## SbGa3Se4S2 (space group Cm)
optB86b-vdW results
remark: doubtful: it includes the strain energy of another functional's geometry
ΔHf: -0.5 eV atom⁻¹

## magnesium metagermanate ilmenite
HSE results
ΔHf: -2.2 eV atom⁻¹
observed: MgGeO3 (phase not stated): formation enthalpy -1208.3 kJ/mol (298 K)

## BaZnIn3 (space group I4mm)
HSE results
ΔHf: -0.4 eV atom⁻¹

## ordered CdS0.2Se0.8 (space group I-4m2)
GGA-PBEsol results
ΔHf: -0.6 eV atom⁻¹

## AlTaC2 (space group P4/mmm)
r2SCAN-L results
ΔHf: -0.2 eV atom⁻¹

## Ag2Ti (space group Cmcm)
r²SCAN results
remark: not the ground state
ΔHf: 0.0 eV atom⁻¹

## Mg4OTe3 (space group R3m)
N12 results
remark: doubtful: it includes the strain energy of another functional's geometry
ΔHf: -0.8 eV atom⁻¹

## AlSc2RhS6 (space group R-3)
r²SCAN results
ΔHf: -1.5 eV atom⁻¹

## WHfZrO6 (space group P312)
r²SCAN results
ΔHf: -2.9 eV atom⁻¹

## Fe3Mn (space group Pm-3m)
GGA-PBEsol results
remark: doubtful
ΔHf: 0.0 eV atom⁻¹

## RuWTa2 (space group Fm-3m)
HSE results
ΔHf: -0.4 eV atom⁻¹

## TaRh2Zn (space group I4/mmm)
r²SCAN results
ΔHf: -0.6 eV atom⁻¹